| Compound | Symmetry | System | experiment | Method | Result |
|---|---|---|---|---|---|
| TaNb4Mo | Cmmm | - | - | PET-OMAD-S (machine-learned potential) | lowest q = 0 optical phonon frequency ν$_{opt}$ (minus sign if imaginary) 108.0 1/cm |
| CdZn2S2Se | C222 | +1% biaxial strain in the (001) plane | - | HSE06 hybrid DFT | lowest q = 0 optical phonon frequency ν$_{opt}$ (minus sign if imaginary) 35.20 1/cm |
| intermetallic Mg$_{2}$Sc$_{2}$Ni | I4/mmm, tetragonal | (001) plane strained biaxially by +2% | - | HSE06 hybrid DFT | lowest q = 0 optical phonon frequency ν$_{opt}$ (minus sign if imaginary) 102.2 1/cm |
| Mg$_{5}$ZnSe$_{2}$Te$_{4}$ | P3m1, trigonal | - | - | GGA-PBEsol | lowest q = 0 optical phonon frequency ν$_{opt}$ (minus sign if imaginary) 22.55 1/cm; ε$_{∞}$ (isotropic average) 5.919; direction-averaged n(0) 2.433 |
| molybdenum nitride (Mo$_{2}$N) | P$\bar{3}$1m, trigonal | - | - | PET-MAD-S 1.6 (machine-learned potential) | lowest q = 0 optical phonon frequency ν$_{opt}$ (minus sign if imaginary) 150.7 1/cm |
| Sr2CuO3 | Immm | -1% biaxial strain in the (010) plane | - | r2SCAN meta-GGA | lowest q = 0 optical phonon frequency ν$_{opt}$ (minus sign if imaginary) 122.2 1/cm |
| Be$_{6}$S$_{5}$O | P31m, trigonal | - | - | r2SCAN+D3(BJ) | lowest q = 0 optical phonon frequency ν$_{opt}$ (minus sign if imaginary) 182.3 1/cm; ε$_{∞}$ (isotropic average) 4.900; direction-averaged n(0) 2.214; birefringence (n$_{e}$ − n$_{o}$) 0.019 |
| Sc4Sb3S | Cmmm | on the lattice of Sc4As3S | - | MACE-MPA-0 (machine-learned potential) | lowest q = 0 optical phonon frequency ν$_{opt}$ (minus sign if imaginary) 72.32 1/cm |
| SiC | P3m1, trigonal | - | - | DFT-LDA | lowest q = 0 optical phonon frequency ν$_{opt}$ (minus sign if imaginary) 165.1 1/cm |
| yttrium gallium oxide (Y$_{3}$GaO$_{6}$) | Cmc2$_{1}$, orthorhombic | external pressure of 12 GPa | - | HSE06 hybrid DFT | lowest q = 0 optical phonon frequency ν$_{opt}$ (minus sign if imaginary) 97.25 1/cm |
| tantalum cobalt silicide (Ta$_{4}$CoSi) | I422, tetragonal | - | - | DFT-LDA | lowest q = 0 optical phonon frequency ν$_{opt}$ (minus sign if imaginary) 91.27 1/cm |
| Pb$_{4}$AsI$_{5}$ | C2/m, monoclinic | - | - | GGA-PBEsol | lowest q = 0 optical phonon frequency ν$_{opt}$ (minus sign if imaginary) 22.36 1/cm |
| BeCdSeTe | Pmm2 | +1.5% biaxial strain in the (100) plane, other dimensions held | - | PET-MAD-S 1.6 (machine-learned potential) | lowest q = 0 optical phonon frequency ν$_{opt}$ (minus sign if imaginary) 66.33 1/cm |
| Cd$_{3}$Zn$_{2}$Se$_{2}$Te$_{3}$ | R3m, rhombohedral | - | - | GGA-PBEsol | lowest q = 0 optical phonon frequency ν$_{opt}$ (minus sign if imaginary) 23.70 1/cm |
| intermetallic Ti$_{2}$VPt | P4/mmm, tetragonal | - | - | HSE06 hybrid DFT | lowest q = 0 optical phonon frequency ν$_{opt}$ (minus sign if imaginary) 144.2 1/cm |
| Ga$_{4}$B$_{2}$As$_{3}$Sb$_{3}$ | P3m1, trigonal | (0001) plane strained biaxially by +1.5% | - | N12 | lowest q = 0 optical phonon frequency ν$_{opt}$ (minus sign if imaginary) 36.18 1/cm |
| theta-Al2O3 | C2/m | +2.4% uniaxial strain along [100] | unstrained Al2O3 (α, R-3c): thermal conductivity 36 W/(m K) (300 K) | r2SCAN meta-GGA | lowest q = 0 optical phonon frequency ν$_{opt}$ (minus sign if imaginary) 189.3 1/cm; directionally averaged lattice thermal conductivity κ$_{L}$ at 300 K 38.43 W/m-K; average κ$_{L}$ at 300 K (isotopically pure) 38.50 W/m-K |
| intermetallic Mg$_{2}$HfZr$_{7}$Zn$_{2}$ | I4mm, tetragonal | uniaxial strain ∥ [001]: +2% | - | GGA-PBEsol | lowest q = 0 optical phonon frequency ν$_{opt}$ (minus sign if imaginary) 69.08 1/cm |
| lonsdaleite Ge | - | (11$\bar{2}$0) plane strained biaxially by -1.2% | - | vdW-DF3-opt2 | lowest q = 0 optical phonon frequency ν$_{opt}$ (minus sign if imaginary) 26.03 1/cm |
| Al$_{4}$Se$_{3}$Po$_{2}$ | C2/m, monoclinic | - | - | GGA-PBEsol | lowest q = 0 optical phonon frequency ν$_{opt}$ (minus sign if imaginary) 23.23 1/cm |
| KHCl$_{2}$ | I4/mcm, tetragonal | - | - | r2SCAN meta-GGA | lowest q = 0 optical phonon frequency ν$_{opt}$ (minus sign if imaginary) 58.61 1/cm; ε$_{∞}$ (isotropic average) 2.458; direction-averaged n(0) 1.568; birefringence (n$_{e}$ − n$_{o}$) -0.128 |
| intermetallic AlZrTa | Cmme, orthorhombic | - | - | GGA-PBEsol | lowest q = 0 optical phonon frequency ν$_{opt}$ (minus sign if imaginary) 28.87 1/cm |
| copper aluminum silicide (CuAl$_{6}$Si$_{2}$) | P$\bar{6}$2m, hexagonal | - | - | GGA-PBEsol | lowest q = 0 optical phonon frequency ν$_{opt}$ (minus sign if imaginary) 121.8 1/cm; ρ$_{ab}$ (phonon-limited, 300 K) 13.05 micro-ohm cm; phonon-limited resistivity along the c axis at 300 K 9.226 micro-ohm cm; e-ph coupling constant 0.521; electronic MFP λ$_{e}$ (T = 300 K) 8.995 nm |
| Cs2LiInCl6 | P-3m1 | +0.75% uniaxial strain along [1-100] | - | GGA-PBEsol | lowest q = 0 optical phonon frequency ν$_{opt}$ (minus sign if imaginary) 32.68 1/cm |